{"compound": "B1 ZrC", "system": "(001) surface, 9.4 Å film", "method": "DFT (LDA)", "work function [eV]": 4.06, "experiment": "ZrC (Fm-3m): work function = 3.8 eV"}
{"compound": "tetragonal Co2 Fe1 Zn1", "space_group": "P4/mmm", "system": "(110) surface, 4.0 Å film", "method": "DFT-PBE", "work function [eV]": 4.46}
{"compound": "TiPdSi2", "space_group": "P21/m", "system": "(010) surface, 5.3 Å film", "method": "vdW-DF-cx", "work function [eV]": 4.40}
{"compound": "tetragonal C3 Nb1 Ta1 Ti1", "space_group": "I4mm", "system": "(110) surface, 4.4 Å film", "method": "r2SCAN+rVV10", "work function [eV]": 3.44}
{"compound": "tetragonal Al3 Cu1 La1", "space_group": "I4mm", "system": "(100) surface, 6.5 Å film", "method": "DFT-PBEsol", "work function [eV]": 3.84}
{"compound": "rhombohedral Co3 Ru4", "space_group": "R3̄m", "system": "(112̄0) surface, 5.2 Å film", "method": "DFT-PBEsol", "work function [eV]": 4.58}
{"compound": "As2 Ba1 Zn2", "system": "(101) slab, about 12 Å thick (on the ordered crystal's own axes), with Bi for the outermost As", "method": "DFT-PBEsol", "work function [eV]": 3.71}
{"compound": "orthorhombic NiGe", "system": "(100) surface, 8.1 Å film", "method": "DFT-PBE", "work function [eV]": 4.61}